{"compound": "trigonal Cd₃S₂Se (11-20)", "space_group": "P3m1, No. 156", "system": "thickness t = 4.3 Å", "method": "PET-OMat-S (machine-learned potential)", "surface energy [J m⁻²]": 0.3}
{"compound": "hexagonal IrMn₃ (0001)", "space_group": "P6₃/mmc, No. 194", "system": "thickness t = 5.9 Å", "method": "PET-MAD-S 1.6 (machine-learned potential)", "surface energy [J m⁻²]": 3.0}
{"compound": "WGeSi", "space_group": "I4mm", "system": "(100) surface, 6.6 Å film", "method": "PET-OMAD-S (machine-learned potential)", "surface energy [J m⁻²]": 2.5}
{"compound": "tetragonal thallium gallium selenide (100)", "space_group": "I4/mcm, No. 140", "system": "thickness t = 11.7 Å", "method": "MACE-MPA-0 (machine-learned potential)", "surface energy [J m⁻²]": 0.1}
{"compound": "monoclinic Au₃Cd₂ (001)", "space_group": "C2/m, No. 12", "system": "thickness t = 9.5 Å", "method": "PBE", "remark": "doubtful: it includes the strain energy of another functional's geometry", "surface energy [J m⁻²]": 0.6}
{"compound": "trigonal BInSb₂ (11-20)", "space_group": "P3m1, No. 156", "system": "thickness t = 8.1 Å", "method": "PBEsol", "surface energy [J m⁻²]": 0.2}
{"compound": "rock-salt potassium hydride (110)", "system": "thickness t = 11.9 Å", "method": "PBEsol", "surface energy [J m⁻²]": 0.3}
{"compound": "Mg2SSe", "space_group": "P3m1", "system": "(11-20) surface, 8.3 Å film", "method": "PET-OMat-S (machine-learned potential)", "surface energy [J m⁻²]": 0.4}
{"compound": "B1 caesium iodide (001)", "system": "thickness t = 7.8 Å", "method": "r²SCAN", "surface energy [J m⁻²]": 0.1}
{"compound": "trigonal CdCuS₂ (11-20)", "space_group": "P3m1, No. 156", "system": "thickness t = 3.8 Å", "method": "PBE", "remark": "doubtful: it includes the strain energy of another functional's geometry", "surface energy [J m⁻²]": 0.3}
{"compound": "ZrBeSi", "space_group": "P63/mmc", "system": "(11-20) surface, 9.3 Å film", "method": "PBE", "surface energy [J m⁻²]": 2.3}
{"compound": "hexagonal C₂SiTa (10-10)", "space_group": "P6₃mc, No. 186", "system": "thickness t = 11.1 Å", "method": "PBEsol", "surface energy [J m⁻²]": 1.8}
{"compound": "Cs3Rb3Cl3IBr2", "space_group": "Cmm2", "system": "(010) surface, 8.7 Å film", "method": "PBEsol", "surface energy [J m⁻²]": 0.2}
{"compound": "orthorhombic barium disulfide (100)", "space_group": "Cmmm, No. 65", "system": "thickness t = 6.5 Å", "method": "PBE", "surface energy [J m⁻²]": 0.9}
{"compound": "hexagonal AuGeSc (11-20)", "space_group": "P6₃mc, No. 186", "system": "thickness t = 8.7 Å", "method": "SevenNet-0 (machine-learned potential)", "surface energy [J m⁻²]": 0.9}
{"compound": "trigonal In₃NiPd (11-20)", "space_group": "P3m1, No. 156", "system": "thickness t = 8.9 Å", "method": "r²SCAN", "remark": "doubtful: it includes the strain energy of another functional's geometry", "surface energy [J m⁻²]": 1.0}
{"compound": "cubic titanium (001)", "space_group": "Fm-3m, No. 225", "system": "thickness t = 12.3 Å", "expt.": "Ti (P63/mmc): mean surface energy = 1.7 J/m²", "method": "PET-OMat-S (machine-learned potential)", "surface energy [J m⁻²]": 1.4}
{"compound": "tetragonal C₃Nb₂Ta (001)", "space_group": "I4/mmm, No. 139", "system": "thickness t = 6.7 Å", "method": "LDA", "remark": "doubtful: it includes the strain energy of another functional's geometry", "surface energy [J m⁻²]": 1.9}
{"compound": "monoclinic ordered Mg₀.₆Zn₀.₄O (100)", "space_group": "C2/m, No. 12", "system": "thickness t = 8.7 Å", "method": "rigid-ion Morse (force field)", "surface energy [J m⁻²]": 2.8}
{"compound": "tetragonal AlFeMo (100)", "space_group": "I4mm, No. 107", "system": "thickness t = 7.1 Å", "method": "RPBE", "remark": "doubtful: it includes the strain energy of another functional's geometry", "surface energy [J m⁻²]": 2.7}
{"compound": "monoclinic sodium cuprate(III)", "space_group": "C2/m, No. 12", "system": "(100) face, thickness t = 11.5 Å", "method": "PBE", "surface energy [J m⁻²]": 0.2}
{"compound": "rock-salt hafnium(III) nitride (001)", "space_group": "Fm-3m, No. 225", "system": "thickness t = 11.3 Å", "method": "PBE", "surface energy [J m⁻²]": 1.4}
{"compound": "SrCu2Sb2", "space_group": "P4/nmm", "system": "(100) surface, 4.5 Å film", "method": "r²SCAN", "remark": "doubtful: it includes the strain energy of another functional's geometry", "surface energy [J m⁻²]": 0.6}
{"compound": "cubic ordered Sc₀.₅Ga₀.₅N (001)", "space_group": "Fd-3m, No. 227", "system": "thickness t = 10.9 Å", "method": "PBEsol", "surface energy [J m⁻²]": 1.1}
{"compound": "L12 Ag₃In (111)", "system": "thickness t = 9.6 Å", "method": "PBEsol", "surface energy [J m⁻²]": 0.8}
{"compound": "orthorhombic ordered Sn₀.₅Si₀.₅O₂ (010)", "space_group": "Cmmm, No. 65", "system": "thickness t = 6.4 Å", "method": "r²SCAN", "surface energy [J m⁻²]": 1.2}
{"compound": "monoclinic Al₆Co (001)", "space_group": "C2/m, No. 12", "system": "thickness t = 6.3 Å", "method": "optB88-vdW", "remark": "doubtful: it includes the strain energy of another functional's geometry", "surface energy [J m⁻²]": 0.9}
{"compound": "WC-type molybdenum mononitride (11-20)", "space_group": "P-6m2, No. 187", "system": "thickness t = 10.1 Å", "method": "PBE+rVV10L", "remark": "doubtful: it includes the strain energy of another functional's geometry", "surface energy [J m⁻²]": 2.3}
{"compound": "TlTaS3", "space_group": "Pnma", "system": "(010) surface, 5.3 Å film", "method": "LAK", "remark": "doubtful: it includes the strain energy of another functional's geometry", "surface energy [J m⁻²]": 0.4}
{"compound": "RuGe", "space_group": "Pm-3m", "system": "(110) surface, 12.7 Å film", "method": "LDA", "surface energy [J m⁻²]": 1.7}
{"compound": "orthorhombic cobalt monophosphide (001)", "system": "thickness t = 13.7 Å", "method": "PBEsol", "surface energy [J m⁻²]": 1.8}
{"compound": "TiGeSi", "space_group": "C2/c", "system": "(100) surface, 8.5 Å film", "method": "SevenNet-0 (machine-learned potential)", "surface energy [J m⁻²]": 1.0}